Task: estimate the HSE06 result for CuCNTe [R3m].
Answer: calculated smallest direct band-gap energy E_g,dir 2.55 eV, calculated E_g (with SOC) 2.32 eV, density 3.73 g/cm³ and energy above the convex hull of competing phases 377 meV/atom

Task: estimate the HSE06 result for magnesium beryllium tin phosphide (MgBeSn2P4) [I-4].
Answer: calculated smallest direct band-gap energy E_g,dir 1.96 eV, density 3.69 g/cm³ and energy above the convex hull of competing phases 36 meV/atom

Q: What does HSE06+D3 give for Ga2SbP [I-42d]?
A: The calculated smallest direct band-gap energy E_g,dir is 1.75 eV, the density is 5.21 g/cm³ and the energy above the convex hull of competing phases is 33 meV/atom.

Q: What does HSE06 give for ilmenite-type VCuO3 [R-3]?
A: The calculated smallest direct band-gap energy E_g,dir is 1.84 eV, the density is 5.29 g/cm³ and the energy above the convex hull of competing phases is 123 meV/atom.